DFT results

| Formula | Functional | Segregation energy relative to the bulk [eV] | ΦBn shift [eV] |
|---|---|---|---|
| P dopant occupying Si site 1 in plane 2 of an amorphous Ti0.50Si0.50 contact to Si (1 Ti and 4 Si nearest neighbors, sample 7) | HSE06+SOC | -0.522 | -0.223 |
| a-Ti0.50Ge0.50/Ge (contact sample 1, dopant: P_Ge, plane 2, site 2, NN: 4 Ge) | HSE06+SOC | -0.609 | -0.283 |